Simulation summary

| compound | symmetry | system | functional | result |
|---|---|---|---|---|
| AgNiTiO4 | Imma, orthorhombic | - | PBE+U | cell parameter a 6.099 Å; lattice parameter b 6.469 Å; lattice constant c 8.450 Å |
| GaAlAsSb | P3m1, trigonal | -0.5% [1-100] uniaxial strain | DFT (PBE) | cell parameter a 4.215 Å; lattice constant c 20.74 Å; ρ 4.562 g/cc; mean nearest-neighbour distance 2.554 Å; distance from aluminum to the closest atom in its first coordination shell 2.491 Å; maximum distance from Al to its first-shell neighbors 2.690 Å |